Simulation summary

With r²SCAN, we obtain for Zr3NiGa3 in C2/m a plasma frequency of 2.56 eV, a root mean square (RMS) electron velocity on the Fermi surface of 2.73 ×10⁵ m/s, an electrical resistivity times electron MFP of 22.7 ×10⁻¹⁶ Ω m², a lowest Drude plasma frequency of 1.94 eV, a max. plasma freq. of 2.89 eV and a best-axis ρλ of 18.9 ×10⁻¹⁶ Ω m².
Calculations on K3NaPu2O6 in C2/m with r²SCAN yield a μ_0M_s of 0.47 T.
Calculations on CsTlGa2Br8 in R-3 with HSE06 yield a computed bandgap of 4.4 eV.
Calculations on CaIn2 in Imma with r²SCAN yield a plasma frequency of 3.74 eV, a root mean square (RMS) electron velocity on the Fermi surface of 6.56 ×10⁵ m/s, an electrical resistivity times electron MFP of 24.4 ×10⁻¹⁶ Ω m², a lowest Drude plasma frequency of 3.00 eV, a max. plasma freq. of 4.13 eV and a best-axis ρλ of 20.3 ×10⁻¹⁶ Ω m².